[transition-state theory on HSE06-D3(BJ)//r2SCAN+rVV10 with a CCSD(T) cluster correction] (111) surface of silicon with every outermost atom terminated by a single hydrogen atom, etch step (*Si)SiH(OH)2 + HF(g) → *SiH + SiHF(OH)2(g) (HF breaking the last Si-Si back bond), 1.15 nm² cell (remark: r2SCAN+rVV10 missed its lab check on barriers): log10 of the rate of passage through the TS in s⁻¹ per free site from the gas-phase reactant at 1 Torr and 25 °C = -21.0, log10 of the rate of passage through the TS in s⁻¹ per free site from the gas-phase reactant at 1 Torr and 250 °C = -11.0, log10 of the rate of passage through the TS in s⁻¹ per free site from the gas-phase reactant at 1 Torr and 600 °C = -5.6, log₁₀[k(25 °C)/s⁻¹] for reaction from the adsorbed complex = -16.5, log₁₀[k(250 °C)/s⁻¹] for reaction from the adsorbed complex = -4.1, log₁₀[k(600 °C)/s⁻¹] for reaction from the adsorbed complex = 2.5
[transition-state theory on HSE06-D3(BJ)//r2SCAN+rVV10] clean Si(001)-2×1 with a single C atom at the nearest non-bonded equivalent surface site, reaction SiH2Cl2(g) → SiHCl2* + H* (dissociative adsorption) at the two atoms of one dimer (bare Si and bare Si), 2.36 nm² cell (remark: r2SCAN+rVV10 missed its lab check on barriers): log rate (base 10, s⁻¹ per free site) with the gas at 1 Torr as the initial state, at 400 °C = 3.6, log rate (base 10, s⁻¹ per free site) with the gas at 1 Torr as the initial state, at 600 °C = 3.1, log rate (base 10, s⁻¹ per free site) with the gas at 1 Torr as the initial state, at 800 °C = 2.8, log rate (base 10, s⁻¹ per free site) with the gas at 1 Torr as the initial state, at 1000 °C = 2.7, lg(k/s⁻¹), adsorbed state → TS, at 400 °C = 10.2, lg(k/s⁻¹), adsorbed state → TS, at 600 °C = 10.5